With r2SCAN, we obtain for Y$_5$In$_2$Ga$_2$ (space group Cmce, #64) an Y-4d N(E$_F$) per eV per Y atom of 0.85, an In-5s N(E$_F$) per eV per In atom of 0.034, an In-5p N(E$_F$) per eV per In atom of 0.73, a Ga-4s N(E$_F$) per eV per Ga atom of 0.008 and a Ga-4p N(E$_F$) per eV per Ga atom of 0.19.